Computed values

Crystal; Symmetry; Case; Method; avg. 1NN radial relaxation around the defect (+ outward, − inward) [Å]; Largest host-atom relaxation distance [Å]
MnPd9Ni2; No. 123; neutral Mn-on-Ni antisite defect, 48 atoms/cell; DFT (r2SCAN); 0.022; 0.068
RuCu4Al5; Cm; neutral Ru-on-Al antisite (next to 5 Al, 5 Cu and 1 Ru), 30-atom cell; DFT (r2SCAN); -0.030; 0.226
CaPt4Ag; No. 216; neutral Ag-on-Pt antisite defect, 24 atoms/cell; DFT (r2SCAN); 0.041; 0.067
InGaAl4Sb6; No. 1; neutral vacant Sb site (site 5 of 6), 24 atoms/cell; DFT (r2SCAN); -0.219; 1.094
Zn3AsBr2I; No. 6; neutral vacant Zn site (next to 1 As and 3 Br), 28 atoms/cell; DFT (r2SCAN); 0.213; 0.323
Mg2VI6; No. 162; neutral I-on-Mg antisite defect, 27 atoms/cell; r2SCAN+D3(BJ); 0.324; 0.333
TiVInC; No. 186; neutral vacant In site, 32 atoms/cell; DFT (r2SCAN); 0.000; 0.027
In8N5As3; No. 156; neutral vacant In site (site 7 of 8), 48 atoms/cell; DFT (r2SCAN); 0.188; 1.876
Pb5CdS6; P-3m1; neutral Cd-on-Pb antisite (site 3 of 3), 36-atom cell; DFT (r2SCAN); -0.171; 0.171
Ca6FeN5; No. 193; neutral Fe-on-Ca antisite defect, 24 atoms/cell; DFT (r2SCAN); 0.036; 0.414
Nb2Ti3C5; No. 166; neutral vacant C site (site 1 of 3), 40 atoms/cell; DFT (r2SCAN); 0.067; 0.077
KNaSn2Cl6; No. 146; neutral vacant Cl site (site 1 of 2), 30 atoms/cell; DFT (r2SCAN); -0.239; 0.652
MoIr2Co; No. 38; neutral vacant Co site, 32 atoms/cell; DFT-PBEsol; -0.008; 0.058
Cd4ZnS4Se; Cm; neutral Cd vacancy (site 3 of 4), 30-atom cell; DFT (r2SCAN); -0.112; 0.129
TiNi9Sb2; No. 123; neutral vacant Ti site, 48 atoms/cell; DFT (r2SCAN); -0.039; 0.078
Ir3Cu; No. 12; neutral Cu-on-Ir antisite defect (next to 4 Cu and 8 Ir), 36 atoms/cell; DFT (r2SCAN); -0.004; 0.025